Computed values

- amorphous In-Ga-Zn oxide (In:Ga:Zn = 2:1:1), Zn atom (neighbours O at 1.97, 2.01, 2.03 and 2.18 Å; nearest metal Ga at 2.98 Å; 2.59 Å from the defect) at interstitial H (charge 0; as H on metal; nearest metals Ga at 1.9 Å, Zn at 2.6 Å, Ga at 2.7 Å, Ga at 2.8 Å and In at 2.9 Å): HSE06 on r2SCAN geometries (remark: a learned potential made the glass; the isotropic part lacks core polarization; this form is never the stable one in HSE06) isotropic ⁶⁷Zn hyperfine coupling -9.2 MHz, principal ⁶⁷Zn hyperfine value (smallest in size) -8.9 MHz, principal ⁶⁷Zn hyperfine value (middle in size) -9.3 MHz, principal ⁶⁷Zn hyperfine value (largest in size) -9.4 MHz
- cyclo[CCCH(O)CHCH](ads) → CCHCHCH(C)O(ads) on Ru(10-11): r2SCAN+rVV10//rev-vdW-DF2 (remark: not checked against measurements) reaction energy (each species adsorbed separately) -0.77 eV
- baddeleyite-type hafnium oxide, aluminum dopant on a hafnium site, charge +1, spin 1, about C1 symmetry, nucleus: O with 3 Hf at 2.14 to 2.20 Å, 2.6 Å from the atom with the most spin: DD-PBE0 on HSE06 geometries (remark: a lower, rearranged state exists) isotropic ¹⁷O hyperfine coupling a -23.3 MHz, axial ¹⁷O hyperfine coupling b (A∥ = a + 2b) -58.0 MHz, quadrupole coupling eQVzz/h of ¹⁷O -12.2 MHz, net spin on the atom (in its Voronoi cell) 0.744 electrons
- amorphous AlF3 (a-AlF3), reaction Al* + F* + Ga(NMe2)3(g) → Al(NMe2)* + GaF(NMe2)2(g) at a top Al atom (originally bonded to 5 F), 1.39 nm² surface cell: r2SCAN+rVV10 (remark: not checked against measurements; one site of one small amorphous model) reaction energy of the ligand's uptake 0.23 eV